Calculated properties

When Sc2ZnGeN4 (I-4) (+2.4% biaxial strain in the (110) plane, other dimensions held) is calculated with r2SCAN, the theoretical smallest direct gap is 3.176 eV.

When AgAlS2 (R-3m) (+1% biaxial strain in the (0001) plane) is calculated with r2SCAN, the strain normal to the (0001) plane is -0.271 %.

We ran PBEsol on monoclinic BaSrAg₂S₂Se (Cm) (at 2 gigapascals) (remark: doubtful) and found that its static dielectric constant is 13.1.

When rhombohedral NaLi₂MoF₆ (R3̄) ([0001] axis strained uniaxially by -1.5%) is calculated with LDA, the net magnetic moment is 0.30 μB/atom.

We ran PBEsol on hexagonal Fe₃GaSn₂ (P6/mmm) and found that its shear modulus (Hill average) is 68.71 GPa, its Young's modulus (Hill average) is 175.2 GPa, its elastic constant C11 is 235.3 GPa, its elastic constant C12 is 111.8 GPa, its elastic constant C13 is 55.37 GPa and its elastic constant C33 is 255.0 GPa.

We ran DSH+SOC on cubic ordered LiCl₀.₇₅Br₀.₂₅ (Pm3̄m) (-1.2% equibiaxial strain in (001)) and found that its theoretical smallest direct gap is 8.962 eV.

We ran MACE-MPA-0 (machine-learned potential) on trigonal Ba₂BO₃Br (P3̄m1) and found that its volume is 21.7 Å³/atom.

When half-Heusler NbIrSn ((001)-plane biaxial strain: +1.6%, cell clamped out of plane) is calculated with r2SCAN, the energy relative to the unstrained cell is 12.47 meV/atom and the mean in-plane stress, positive in tension is 6.297 GPa.

When rhombohedral Sr₃Zn₃BiAs₂H₃ (R3) is calculated with r²SCAN+D3(BJ)-ATM, the volume is 19.6 Å³/atom.

When 3R-CuAlO₂ is calculated with CAM-B3LYP, the theoretical band gap is 6.91 eV.

We ran HSE06 on In3AlO6 (P-6m2) (+1.6% uniaxial strain along [11-20]) and found that its theoretical band gap is 2.75 eV.

When monoclinic Ba₂Sb₂O₅ (P2₁/c) is calculated with GW (G0W0 from r²SCAN), the theoretical smallest direct gap is 3.101 eV.

We ran WC on LaN2 (C2/c) and found that its density of states within about 0.2 eV of the Fermi level is 0.494 states/eV per atom, its Drude plasma energy (mean over directions) is 4.971 eV and its resistivity times mean free path, ρλ (mean over directions) is 11.02 10⁻¹⁶ Ω m².

When B20 CrSi is calculated with PBEsol, the lowest optical phonon at the zone centre (negative if imaginary) is 182.2 cm⁻¹.

When orthorhombic ordered Mg₀.₇₅Zn₀.₂₅O (Pmmm) ((001)-plane biaxial strain: +2.4%, cell clamped out of plane) is calculated with r2SCAN, the theoretical band gap is 3.48 eV.

We ran HSE12s on SnGe5C2 (Cmm2) and found that its density of states within about 0.2 eV of the Fermi level is 0.065 states/eV per atom.